{"compound": "dissociation of adsorbed CF2O into adsorbed CFO and F on Ru(0001)", "method": "r²SCAN+rVV10//rev-vdW-DF2", "remark": "not checked against measurements", "energy of reaction with all species adsorbed separately [eV]": -0.98}
{"compound": "the reaction Mo(N(CH3)2)2* → Mo(N(CH3)2)* + N(CH3)2* on Mo(111)", "method": "optB88-vdW//rev-vdW-DF2", "remark": "this method puts whole depositions too far uphill", "energy of reaction with all species adsorbed separately [eV]": 0.11}
{"compound": "amorphous SiO2 with 4.1 OH per 100 Å² of surface", "system": "reaction O-H* + RuO4 → O-RuO3(OH)* at a full inhibitor layer of acetic acid (bound by AcOH + OH* → C2H3O2* + H2O; 3.4 per nm²), supercell area of 1.45 nm²", "method": "HSE06-D3(BJ)//r²SCAN+rVV10", "remark": "not checked against measurements; its electronic state is in doubt; one patch of a glass that a learned potential made; the slab has a lower form", "ΔE_rxn (separated reactants → adsorbed products) [eV]": 1.40}